Simulation summary

1. tetragonal PdPt2Ti2(100) surface (P4/mbm), 14.6-Å-thick slab: DFT-r2SCAN density of states within about 0.2 eV of the Fermi level 0.797 states/eV per atom
2. tetragonal V2Se (P4/nmm), 2D sheet, thickness of 2 layers: HSE06+D3(BJ) density of states within about 0.2 eV of the Fermi level 0.575 states/eV per atom
3. rhombohedral Hf2MgC(11-20) surface (R-3m), 9.8-Å-thick slab: TM density of states within about 0.2 eV of the Fermi level 0.733 states/eV per atom
4. Nb5SiAs2 (I4/mcm), (101) surface, 11.4 Å film: DFT-HSE06 density of states within about 0.2 eV of the Fermi level 0.408 states/eV per atom